formula; space group; case; theory; result
Ga6PNAs3Sb; Cm; (010)-plane biaxial strain: +1%; DFT-PBE; "longest As–X distance (X = first-shell neighbor) 2.495 Å; relative change in the (010) interplanar spacing -0.618 %"
ordered Ge0.25Si0.75O2; C2; (001)-plane biaxial strain: -0.5%; DFT-PBE; average electron effective mass 0.62 mₑ
BN; -; sheet; DFT-HSE06; calculated direct gap Eg,dir 6.119 eV
MoIrCuAl6; I4mm; -; DFT-PBE; density of electronic states g(E) within roughly 0.2 eV on either side of the Fermi level 0.404 states/eV per atom
Si11C; Cm; shear strain of +1.5% between the [010] and [001] directions; MEAM (force field); "energy relative to the unstrained structure 0.705 meV atom⁻¹; shear stress τ 0.816 GPa"
Fe-Co-Pt compound FeCo6Pt; P4/mmm; -; PET-OMat-S (machine-learned potential); mean atomic volume 12 A^3/atom
InB2N2P; Cm; -; PW91; calculated band gap 0.8 eV
ordered ZnS0.5Se0.5; P-4m2; (001)-plane biaxial strain: +1%; WC; calculated direct gap Eg,dir 1.319 eV